Crystal & Symmetry & System & Theory & Remark & Result & experiment \\
\hline
GaGeO₃ & #162 & Si dopant on a Ga site, substituted fraction x = 1/6 & WC & doubtful: it includes the strain energy of another functional's geometry & substitution energy E_sub -0.6 eV & - \\
O₄SbV & #109 & - & AK13 & - & theoretical largest eigenvalue gap in the neighborhood of the Fermi level 0.703 eV; theoretical HOMO-LUMO energy gap ΔEHL 0.469 eV & - \\
Hg₃Se₂Te & #157 & - & MACE-MPA-0 (machine-learned potential) & - & formation energy per atom -0.2 eV atom⁻¹ & - \\
Al₂AsB₂N₃ & #8 & - & r²SCAN & - & DOS near EF (about ±0.2 eV) 0.111 states/eV per atom & - \\
(100) C₂CaRu₂ surface & #139 & 3.8 Å thick film & GGA-PBEsol & - & E_surf 1.6 J/m^2 & - \\
Sc4AgCu & P4/mmm & (110) surface, 9.1 Å film & r²SCAN & - & spin polarisation near the Fermi level -3.62 % & - \\
Ir₃RuSi₄Y₂ & #115 & Sn dopant on a Si site (site 2 of 3), substituted fraction x = 1/16 & rMS-RPBEl & doubtful: it includes the strain energy of another functional's geometry & substitution energy E_sub 1.4 eV & - \\
NiO & I4/mmm & - & LDA+U & - & largest single-site spin moment (m_max) 1.778 μB & NiO (Fm-3m): ordered moment 1.81 μB (single crystal, for Ni, spin moment gS, neutron diffraction) \\